Simulation summary

HSE06 hybrid DFT gives HfZrTi₂Fe₄Ir₄Ga₄ (space group #121) an alloy formation enthalpy from the P4̄m2 parent compounds HfTiFe₂Ir₂Ga₂ and ZrTiFe₂Ir₂Ga₂ of 0.189 meV/atom.